[transition-state theory on rev-vdW-DF2//r2SCAN+rVV10] a-HfO2 with a surface OH coverage of 6.7 per nm², Hf(NO3)4 adsorbed on a full inhibitor layer of (dimethylamino)trimethylsilane (bound by SiMe3(NMe2) + H* → SiC3H9* + C2H7N; 2.5 per nm²), less one molecule per cell,, 1.19 nm² cell (remark: not checked against measurements; one patch of a glass that a learned potential made; with estimated vibrations): Arrhenius activation energy E_a,des for desorption of the intact molecule, T = 250 °C = 1.58 eV, base-10 logarithm of the rate constant for desorption of the intact molecule in s⁻¹ at 150 °C = 2.7, base-10 logarithm of the rate constant for desorption of the intact molecule in s⁻¹ at 250 °C = 6.3, base-10 logarithm of the rate constant for desorption of the intact molecule in s⁻¹ at 350 °C = 8.7